Computed values

| compound | symmetry | system | theory | remark | result |
|---|---|---|---|---|---|
| nitrided SiO2 on the 4H-SiC{0001} faces | - | Si atom (bonded to 4 O at 1.61 to 1.65 Å; 2.8 Å from the defect's centre; 2.1 Å into the amorphous SiO2 from the interface at the C face (000-1) of 4H-SiC) at interstitial O (charge 0; 0.5 Å into the 4H-SiC from the interface at the C face (000-1) of 4H-SiC) in a stack | r2SCAN ΔSCF on HSE06 geometries | atoms' shifts narrowly missed their lab check; one small model of the interface; a lower structure may be missing; the frozen core made Si's shifts 12% too large in test molecules; includes this model's interface dipole | EB(Si 2p) − ⟨EB⟩(Si 2p inside defect-free 4H-SiC) 2.34 eV |
| structural model 4 of SiO2 on (001)-oriented Si | - | Si atom (bonded to 3 Si at 2.39 to 2.44 Å; 0.0 Å from the defect's centre; 0.5 Å into the Si from the interface) at a Si dangling bond (backed by three Si, a model of the Pb1 centre) (charge -1; 0.5 Å into the Si from the interface) in a stack | PBEsol ΔSCF on HSE06 geometries | atoms' shifts narrowly missed their lab check; one small model of the interface; the frozen core made Si's shifts 12% too large in test molecules | ΔBE (Si 2p, same atom, with defect minus without) -1.34 eV; contribution of initial-state effects to the silicon 2p XPS shift compared with the same atom without the defect -1.07 eV; final-state contribution to the Si 2p core-level shift relative to the same atom without the defect -0.27 eV |
| diamond cubic Si | Fd-3m, #227 | substitutional Pt impurity (Pt_Si), charge 0, atom: Si with 1 Pt at 2.34 Å and 3 Si at 2.34 to 2.39 Å, 2.3 Å from the defect | HSE06 ΔSCF on r2SCAN geometries | such values missed their lab check; the ground state's spin is unsure; one k-point can split like atoms by about 0.3 eV; the frozen core may make Si's shifts 10 to 20% too large | Si 2p core-electron binding energy shift (ΔCEBE) relative to the pristine lattice 0.21 eV |